First-principles data

* AsGa4P3 [P-43m, cubic]: evGW0 from r2SCAN evGW0 direct band gap 2.15 eV